First-principles data

Within r²SCAN+U+rVV10, orthorhombic Cs2 I4 Ti1 (Fmmm) is found to have a calculated minimum direct energy gap of 2.19 eV and a calculated band gap including spin-orbit coupling of 2.06 eV.
Within HSE06, orthorhombic Ag1 Cs1 S3 U1 (Cmcm) is found to have a calculated minimum direct energy gap of 2.38 eV.